Simulation summary

* Au₃TaSSe₃ (space group #160): r²SCAN mean electron effective mass 0.20 electron masses
* MgSiPSb (space group #9): GGA-PBEsol mean electron effective mass 0.34 electron masses
* lutetium scandium indium nitride (LuSc₂InN₄) (space group #123): GGA-PBEsol mean electron effective mass 0.28 electron masses
* NaSr₂O₆I (space group #148): rMGGAC mean electron effective mass 0.62 electron masses